DFT results

formula, case, method, remark, result
gas-phase dissociative electron attachment e⁻ + CrO2(OH)(OtBu) → CrO(OH)(OtBu)⁻ + O, -, r2SCAN-D4//ωB97X-D3(BJ), not checked against measurements; the double hybrid and the other functionals disagree, 0 K thermochemical limit for the reaction 3.86 eV
"Si₀.₅Ge₀.₅ (100) with each dimer carrying OH on its Si atom and H on its Ge atom, alternating from one side of the row to the other", "reaction O-H* + SiH3(NiPr2) → O-SiH3* + HNiPr2 (first ligand exchange), 1.22 nm² cell", rev-vdW-DF2//r2SCAN+rVV10, r2SCAN+rVV10 missed its lab check on barriers; one random arrangement of the alloy, "activation energy with respect to the adsorbed reactant 0.35 eV; TS energy vs. separated reactants -0.33 eV; reverse reaction barrier relative to the adsorbed product state 0.77 eV; overall barrier height, largest energy difference between any state and a later, higher one, counting desorption 0.35 eV"